| Compound | Space group | Theory | Remark | Mixing enthalpy with respect to Fm-3m NiSi2 and Fm-3m PtSi2 [meV/atom] |
|---|---|---|---|---|
| NiPt3Si8 | Pm-3m | r²SCAN | doubtful | 21.82 |